## SiI₃CH₃(ads) → CH₃(ads) + SiI₃(ads) on PtSi(011) with Si termination, axes b < a < c
r2SCAN+rVV10//rev-vdW-DF2 results
remark: not checked against measurements; a pose with a barely broken bond is lower
ΔE_rxn (species adsorbed separately): -1.67 eV

## gaseous Si(SiCl3)Cl, name: chloro(trichlorosilyl)silicon
r2SCAN-D4//ωB97X-D3(BJ) results
adiabatic ionization energy (AIE): 8.25 eV

## α-AlF3(01-12) with one added AlF3 unit, reaction Al* + 3 F* + CH4(g) → AlF2(CH3)(g) + HF(g) at the added Al atom (originally bonded to 5 F), 1.92 nm² cell
rev-vdW-DF2//r2SCAN+rVV10 results
remark: r2SCAN+rVV10 missed its lab check on which materials etch
net reaction energy per atom removed: 4.52 eV

## coherent epitaxial V layer on clean ZrN(100), 1 ML film
r2SCAN+rVV10 results
work function: 3.25 eV
minimum interatomic distance between the first monolayer and substrate N: 2.02 angstrom
Bader charge q per atom, first atomic layer: 0.14 e
surface-layer spin moment per atom, magnitude, from Hirshfeld analysis: 2.76 μ_B
d-band center of the top layer relative to the Fermi level: 1.23 eV